Computed values

AgC2N5 [P21/c, #14]
functional: r2SCAN
conduction-band effective mass: 9.70 m_0

NaGaCl4 [P212121]
functional: r²SCAN+rVV10
elastic stiffness constant C44: 6.9 GPa
elastic stiffness constant C55: 8.9 GPa
elastic stiffness constant C66: 7.9 GPa

Ba2Au15In2 [R-3m, #166]
functional: r2SCAN
Im ε_inter at ħω = 3 eV: 8.8
Im ε_inter at ħω = 5 eV: 5.0

Tl3SbS4 [P-1, #2]
functional: r²SCAN+rVV10
bandgap pressure coefficient αP: -139 meV/GPa
calculated dE_g/d ln V: 3.13 eV
calculated V(∂Eg^dir/∂V): 2.74 eV
bulk modulus B: 22.6 GPa

KZnPO4 [Pna21, #33]
functional: HSE06
calculated E_gap: 6.0 eV

Tl3ErSb2S6 [C2/m, #12]
functional: r²SCAN+rVV10
Sb-site Vzz: -0.74 ×10²¹ V/m²
ηQ(Sb): 0.04
unsigned quadrupole coupling constant (QCC) of Sb: 9.77 MHz
Sb NQR frequency ν_NQR (highest line): 2.93 MHz

USnTe [P4/nmm, #129]
functional: r²SCAN+rVV10
color coordinate L*: 66
redness (a*): 5
b* value: -1
CIELAB chroma: 5

KNaMoBr6 [P-31c]
functional: r²SCAN+U+rVV10 shifted to the HSE06 gap
n(E ⊥ c) at 589 nm: 2.09
nc(589 nm): 2.02